In₂GaNAs₂ (P3m1) was studied in GGA-PBE, where its calculated band gap equals 0.00 eV.

KLaHfZrO6 (I-4) was studied in r²SCAN, where its calculated band gap equals 4.38 eV.

CaMgTe₂ (P3m1) ((0001) biaxial strain, ε = +3.6%) was studied in revPBE, where its calculated band gap equals 2.01 eV.

Within LDA, In₆Ga₂Se₅S₃ (Pm) is found to have a calculated band gap of 0.47 eV.